Computed values

| compound | case | theory | remark | log10 of the uptake rate ratio of Cu(111) to SiOCH at 150 °C | log10 of the uptake rate ratio of Cu(111) to SiOCH at 250 °C | log10 of the uptake rate ratio of Cu(111) to SiOCH at 350 °C |
|---|---|---|---|---|---|---|
| bare Cu(111) vs. methylated a-SiO2 as a SiOCH model (2.8 nm⁻² Si-CH3, 1.4 nm⁻² OH) | initial uptake of tris(dimethylamino)silane with no inhibitor, precursor gas at 10 Pa | transition-state theory on rev-vdW-DF2//r2SCAN+rVV10 (no better than guessing on published processes) | this method missed its lab check on sticking probabilities; first steps on ideal surfaces, not a film's selectivity; one patch of a glass that a learned potential made; the slab may have a lower form; this approach missed its lab check on selectivity; uptake on Cu(111) may be too high; uptake on SiOCH may be too high | 4.7 | 4.2 | 3.7 |